Computed values

substrate-free ZrO<sub>2</sub> film 3 cation layers thick, cut parallel to the (110) plane of the tetragonal P42/nmc crystal, orientation given in the axes of a 3.6 × 3.6 × 5.2 Å cell, both faces clean; HSE06 on r²SCAN+rVV10 geometries (remark: not checked against measurements); polymorph energy of the bulk from which the slab was cut, measured from the monoclinic (P21/c) bulk: 95.3 meV per cation
an isolated pair of neutral Co and Xe atoms, lowest electronic state found, head-on collision, by centre-of-mass energy; scalar-relativistic CCSD(T) (remark: not checked against measurements); turning-point distance for a collision energy of 10 eV: 1.651 angstrom; turning-point distance for a collision energy of 30 eV: 1.389 angstrom